DFT results

With PBE0-D3(BJ)/SMD//B3LYP-D4, we obtain for Si-Si scission of SiH(NH2)2-SiH3 by HF, aqueous phase, Si-rich SiN_x cluster model (3 additional explicit water molecules, 1 M etchant, associative mechanism) (remark: this method missed its lab check; probably overstates the barrier, as another protonated group would leave first) a Gibbs energy barrier at 25 °C (largest rise from the reactants or any minimum reached first) of 58.0 kJ/mol and a log10 of the Eyring rate per bond in s⁻¹ (25 °C, 1 mol/L of etchant) of 2.6.

Calculations on the breaking of the Si-Ge bond in a cluster model of SiGe, Si(GeH3)(OH)2-GeH3, on reaction with F⁻ in the aqueous phase (4 additional explicit water molecules, 1 M etchant, associative mechanism) with r²SCAN-D4/SMD//B3LYP-D4 (remark: this method missed its lab check; ωB97M-V's barriers for Ge and SiGe are far above those from measured etch rates) yield a Gibbs energy barrier at 25 °C (largest rise from the reactants or any minimum reached first) of 26.4 kJ/mol and a log10 of the Eyring rate per bond in s⁻¹ (25 °C, 1 mol/L of etchant) of 8.2.

Calculations on Si–Ge oxidation by H2O2(aq) in SiGe modeled as the SiF3-Ge(SiH3)3 cluster (stepwise oxidative pathway, 1 M etchant, 3 added explicit waters) with ωB97M-V/C-PCM//B3LYP-D4 (remark: this method missed its lab check; ωB97M-V's barriers for Ge and SiGe are far above those from measured etch rates) yield a Gibbs energy barrier at 25 °C (largest rise from the reactants or any minimum reached first) of 67.2 kJ/mol and a log10 of the Eyring rate per bond in s⁻¹ (25 °C, 1 mol/L of etchant) of 1.0.

With PBE0-D3(BJ)/SMD//B3LYP-D4, we obtain for the aqueous cleavage of the Ge-O bond of GeH(SiH3)2-OH (a cluster model of SiGe) by H3PO4 (3 further explicit waters, etchant at 1 mol/L, an alternative to the lowest path found, associative path) (remark: this method missed its lab check) a Gibbs energy barrier at 25 °C (largest rise from the reactants or any minimum reached first) of 50.6 kJ/mol.

Calculations on the joint attack of H3PO4 and H3O⁺ in water that cleaves the Si–O bond of Si(OH)3-OGe(OH)3 (a molecular model of SiGe oxide) (3 additional explicit waters, 1 M preassociated etchant, second alternative path, associative mechanism) with r²SCAN-D4/SMD//B3LYP-D4 (remark: this method missed its lab check) yield a Gibbs energy barrier at 25 °C (largest rise from the reactants or any minimum reached first) of 56.2 kJ/mol.

Calculations on the aqueous cleavage of the Si-N bond of Si(OH)2F-NHSiH3 (a cluster model of silicon nitride) by F⁻ with NH4⁺ (3 further explicit waters, etchant at 1 mol/L, its parts already together, associative path) with PBE0-D3(BJ)/SMD//B3LYP-D4 (remark: this method missed its lab check; ωB97M-V's Si-N barriers are far below those from measured etch rates) yield a Gibbs energy barrier at 25 °C (largest rise from the reactants or any minimum reached first) of 27.9 kJ/mol and a log10 of the Eyring rate per bond in s⁻¹ (25 °C, 1 mol/L of preassociated etchant) of 7.9.

Calculations on the oxidative attack of aqueous H2O2, accompanied by the F⁻ ion, on the Ge–Si bond of the SiGe model cluster GeH2(OH)-SiH3 (+3 explicit H2O, [etchant] = 1 mol/L, preassociated, alternative to the lowest path, stepwise oxidation) with r²SCAN-D4/SMD//B3LYP-D4 (remark: this method missed its lab check; rough, as a constrained structure stands in for a saddle; ωB97M-V's barriers for Ge and SiGe are far above those from measured etch rates) yield a Gibbs energy barrier at 25 °C (largest rise from the reactants or any minimum reached first) of 67.5 kJ/mol.

With r²SCAN-D4/SMD//B3LYP-D4, we obtain for the aqueous cleavage of the Si-N bond of Si(OSi(OH)3)(OH)2-NHSiH3 (a cluster model of nitride with silica on it) by F⁻ with NH4⁺ (3 further explicit waters, etchant at 1 mol/L, its parts already together, associative path) (remark: this method missed its lab check; ωB97M-V's Si-N barriers are far below those from measured etch rates) a Gibbs energy barrier at 25 °C (largest rise from the reactants or any minimum reached first) of 41.8 kJ/mol and a log10 of the Eyring rate per bond in s⁻¹ (25 °C, 1 mol/L of preassociated etchant) of 5.5.

Calculations on Si–Ge bond oxidation in SiH(OH)2-GeH3 (SiGe model cluster) by aqueous ClO⁻ (stepwise oxidative pathway, 1 M etchant, 3 added explicit waters) with ωB97M-V/C-PCM//B3LYP-D4 (remark: this method missed its lab check; only the oxidant's O transfer was searched, and its Cl transfer may be much faster; ωB97M-V's barriers for Ge and SiGe are far above those from measured etch rates) yield a Gibbs energy barrier at 25 °C (largest rise from the reactants or any minimum reached first) of 34.1 kJ/mol and a log10 of the Eyring rate per bond in s⁻¹ (25 °C, 1 mol/L of etchant) of 6.8.

Calculations on the reaction of the F⁻ anion with the silicon nitride model compound SiF3-N(SiH3)2 to break the Si–N bond under aqueous conditions (4 additional explicit water molecules, 1 M etchant, associative mechanism) with ωB97M-V/SMD//B3LYP-D4 (remark: this method missed its lab check; ωB97M-V's Si-N barriers are far below those from measured etch rates) yield a Gibbs energy barrier at 25 °C (largest rise from the reactants or any minimum reached first) of 54.9 kJ/mol and a log10 of the Eyring rate per bond in s⁻¹ (25 °C, 1 mol/L of etchant) of 3.2.

With LC-ωPBE-D3(BJ)/SMD//B3LYP-D4, we obtain for the aqueous cleavage of the V-O bond of VO(OH)2-OVO(OH)2 (a cluster model of V2O5) by HF (3 further explicit waters, etchant at 1 mol/L, an alternative to the lowest path found, a path on which the metal first binds the new group) (remark: this method missed its lab check; the metal has fewer neighbors than in many solids, so may react far more easily than its film; the metal may hold too few waters; ωB97M-V's barriers on metals are below measured ones; forms with a further bridge, which can be much lower, were left out) a Gibbs energy barrier at 25 °C (largest rise from the reactants or any minimum reached first) of 54.6 kJ/mol.

With PBE0-D3(BJ)/SMD//B3LYP-D4, we obtain for In–As oxidation by Br2(aq) in InAs modeled as the InCl2(H2O)-AsH2 cluster (alternative path (not the lowest found) via multi-step oxidation, 3 extra explicit waters, 1 M etchant) (remark: this method missed its lab check; rough, as a constrained structure stands in for a saddle; the metal has fewer neighbors than in many solids, so may react far more easily than its film; the metal may hold too few waters; ωB97M-V's barriers on metals are below measured ones) a Gibbs energy barrier at 25 °C (largest rise from the reactants or any minimum reached first) of 10.1 kJ/mol.

Calculations on the aqueous Ge(OH)-OGeOH + HCl reaction (Ge–O cleavage, GeO cluster model) (3 additional explicit water molecules, 1 M preassociated etchant, associative pathway) with LC-ωPBE-D3(BJ)/SMD//B3LYP-D4 (remark: this method missed its lab check) yield a Gibbs energy barrier at 25 °C (largest rise from the reactants or any minimum reached first) of 25.6 kJ/mol and a log10 of the Eyring rate per bond in s⁻¹ (25 °C, 1 mol/L of preassociated etchant) of 8.3.

Calculations on wet-chemical oxidation of the Ge–Ge bond in the germanium model GeH(OH)2-GeH3 with aqueous H2SO5 as the oxidant (3 additional explicit water molecules, 1 M preassociated etchant, stepwise oxidation) with LC-ωPBE-D3(BJ)/SMD//B3LYP-D4 (remark: this method missed its lab check; B3LYP-D4 and ωB97M-V disagree, so the saddle may be misplaced; ωB97M-V's barriers for Ge and SiGe are far above those from measured etch rates) yield a Gibbs energy barrier at 25 °C (largest rise from the reactants or any minimum reached first) of 121.2 kJ/mol and a log10 of the Eyring rate per bond in s⁻¹ (25 °C, 1 mol/L of preassociated etchant) of -8.4.

Calculations on Si–O bond cleavage in Si(OH)3-OSi(NH2)3 (silicon oxynitride cluster model) by H2O in aqueous solution (in neat water with 3 additional explicit waters, associative route) with ωB97M-V/C-PCM//B3LYP-D4 (remark: this method missed its lab check) yield a Gibbs energy barrier at 25 °C (largest rise from the reactants or any minimum reached first) of 83.5 kJ/mol and a log10 of the Eyring rate per bond in s⁻¹ (25 °C, in pure water) of -1.8.

With PBE0-D3(BJ)/SMD//B3LYP-D4, we obtain for aqueous scission of the Si-Si bond in SiH-Si by OH⁻ together with N(CH3)4⁺ at the corner of a 10-atom silicon cage terminated with H, a cluster model of Si (111) (3 additional explicit water molecules, 1 M preassociated etchant, associative pathway) (remark: this method missed its lab check) a Gibbs energy barrier at 25 °C (largest rise from the reactants or any minimum reached first) of 52.3 kJ/mol and a log10 of the Eyring rate per bond in s⁻¹ (25 °C, 1 mol/L of preassociated etchant) of 3.6.